Computed values

1. Cu5O4Ru (P-1, no. 2): r2SCAN meta-GGA maximum atomic magnetic moment μ_max 0.55 Bohr magnetons, μ_0M_s 0.03 T, absolute spin polarisation at the Fermi level 65 %